Simulation summary

[r²SCAN] tetragonal La4Ni5PtMn2Si8 (I-42m): volume = 16.8 Å³/atom
[r²SCAN] TmAu2 (I4/mmm), (001) surface, 4.5 Å film: density of states within about 0.2 eV of the Fermi level = 1.171 states/eV per atom, spin polarisation near the Fermi level = -81.32 %, largest spin moment on one atom = 1.425 μB